DFT results

Compound & Case & Functional & Remark & Result \\
\hline
GaS monolayer in contact with Al(111) & - & r2SCAN+rVV10 with HSE06 band edges & this method failed a lab check: a barrier's change between two contacts, against spectra & Schottky barrier Φ_n 0.626 eV; Schottky barrier Φ_p 2.648 eV \\
R3m MoS2(0001) on Cmcm CaPtO3(010) & - & r2SCAN+rVV10 & - & ideal work of separation (W_sep) 0.71 J m⁻²; shortest nearest-neighbor distance across the interface 2.82 Å; interface dipole Δ 2.83 eV \\
Rh(111)–LaGaO3(120) interface & - & r2SCAN+rVV10 with HSE06 band edges & - & Schottky barrier Φ_n 2.77 eV \\
orthorhombic CsS(010) grown on cubic Si(111) & - & r2SCAN+rVV10 & - & shortest nearest-neighbor distance across the interface 2.23 Å \\
tetragonal BaTe2(100) deposited on hexagonal MoTe2(0001) & - & r2SCAN+rVV10 with HSE06 band edges & - & valence band offset ΔE_v (positive if lower in MoTe2) 0.75 eV; conduction band offset ΔE_c (positive if lower in MoTe2) 0.62 eV \\
P-3m1 SrMg2As2(0001) on R-3m GaGeTe(0001) & - & r2SCAN+rVV10 & - & ideal work of separation (W_sep) 0.28 J m⁻²; shortest nearest-neighbor distance across the interface 3.10 Å; interface dipole Δ 0.13 eV \\
cubic NiMnSb(110) grown on monoclinic ScAl3N4(010) [wurtzite (11-20)] & - & r2SCAN+rVV10 & - & shortest nearest-neighbor distance across the interface 1.92 Å; interface dipole Δ 1.03 eV \\
NiAs-type RhTe(10-10) grown on cubic ScPdSb(110) & - & r2SCAN+rVV10 & this method failed a lab check: work of separation & ideal work of separation (W_sep) 1.16 J m⁻² \\
Zr3Si2/c-BN(110) & - & r²SCAN & - & interfacial energy per unit area (γ_int) 3.63 J m⁻² \\
CsCl-type TbZn(100) grown on orthorhombic Sr3Sn2O7(100) & - & r2SCAN+rVV10 & - & shortest nearest-neighbor distance across the interface 2.18 Å; interface dipole Δ 2.15 eV \\
cubic GaAs(111)B grown on orthorhombic PbBr2(001) & - & r2SCAN+rVV10 & - & ideal work of separation (W_sep) 0.26 J m⁻²; shortest nearest-neighbor distance across the interface 2.36 Å; interface dipole Δ 0.08 eV \\
monolayer MoSeS stacked on monolayer Mo0.75W0.25S2 & - & r2SCAN+rVV10 with HSE06 band edges & this method failed a lab check: barrier for holes & valence band offset ΔE_v (positive if lower in MoSeS) 0.131 eV \\
CoAl(110)–Ta2O5(100) interface & - & r2SCAN+rVV10 & this method failed its lab check & separation work 1.24 J m⁻²; adhesion work (no more than twice the surface energy of the metal) 1.24 J m⁻²; equilibrium wetting angle θ_eq 122 degrees \\
AgIr on amorphous HfO2 & - & r2SCAN with HSE06 band edges & a learned potential made the glass; doubtful & Schottky barrier Φ_p 3.779 eV \\
orthorhombic YF3(010) grown on cubic TaC(100) & - & r2SCAN+rVV10 & this method missed its lab check & film-normal component of the film material's bulk static dielectric tensor 8.93; ion-clamped dielectric constant of the film's bulk crystal perpendicular to the film plane 2.59 \\
C49-TiSi2(010) contact to Si(001) with interstitial hydrogen at the interface & 1.69×10¹⁴ cm⁻² & r²SCAN & another sort of site lies lower; an idealized interface; this method failed its lab check & change in the conduction-band Schottky barrier with dopant segregation (doped − undoped) 0.02 eV \\